First-principles data

| formula | symmetry | system | theory | remark | result |
|---|---|---|---|---|---|
| trigonal ditantalum nitride (Ta$_2$N) | P-3m1, trigonal | freestanding 0.71 nm thick membrane with (10-10) surface orientation, made, 8 atomic planes thick, tantalum outermost on each side, initially 0.89 Å from the tantalum plane beneath | RPBE on rescaled r2SCAN geometries | this method missed its lab check on elements' work functions | work function 4.08 eV |
| N/Rh(111) with 5.4 N atoms nm⁻² adsorbed on the originally clean surface | - | simulation cell with a 0.75 nm² cross-section parallel to the surface | RPBE//r2SCAN+rVV10 | r2SCAN+rVV10 missed its lab check on level shifts; r2SCAN+rVV10's magnetism here may be an artefact | work function Φ 5.49 eV; work function shift with respect to the unmodified surface 0.50 eV |
| tetragonal copper dialuminide (CuAl$_2$) | I4/mcm, tetragonal | freestanding 3.11 nm thick membrane with (110) surface orientation, made, 29-atomic-layer slab with two Al-terminated surfaces, each cleaved 1.35 Å above the underlying Al layer, top side carrying an ordered H adlayer of 4.9 × 10¹⁴ atoms/cm² | RPBE on rescaled r2SCAN geometries | this method missed its lab check on elements' work functions | average work function of the top and bottom surfaces 4.23 eV |
| Cl/Ta(110) with 19.6 Cl atoms nm⁻² adsorbed on the originally clean surface | - | simulation cell with a 0.92 nm² cross-section parallel to the surface | RPBE//r2SCAN+rVV10 | a rebuilt layer, which a real surface needn't reach; r2SCAN+rVV10 missed its lab check on level shifts | work function Φ 4.78 eV; work function shift with respect to the unmodified surface 0.15 eV |
| hexagonal tantalum mononitride (TaN) | P-6m2, hexagonal | freestanding 2.94 nm thick membrane with (11-20) surface orientation, made, number of atomic layers N = 20 | PBEsol on rescaled r2SCAN geometries | this method missed its lab check on elements' work functions | work function 4.43 eV |
| cubic platinum (Pt) | Fm-3m, cubic | freestanding 0.68 nm thick membrane with (111) surface orientation, made, 3-atomic-layer slab, ordered H adsorption on the top side at a coverage of 7.5 × 10¹⁴ atoms/cm² | PBEsol | this method missed its lab check on elements' work functions | average work function of the top and bottom surfaces 5.79 eV |
| trigonal Cu$_2$Al$_3$ | P-3m1, trigonal | suspended 1.16 nm diameter [2-1-10]-oriented nanowire, modeled as a periodic Al$_{18}$Cu$_{12}$ cell of 30 atoms | RPBE on rescaled r2SCAN geometries | this method missed its lab check on elements' work functions | work function 4.19 eV |
| tetragonal Ru$_2$Al$_3$ | I4/mmm, tetragonal | suspended 1.34 nm diameter [100]-oriented nanowire, modeled as a periodic Al$_{19}$Ru$_{13}$ cell of 32 atoms | r²SCAN | this method missed its lab check on elements' work functions; magnetic here, unlike the bulk, perhaps spuriously | work function 4.32 eV |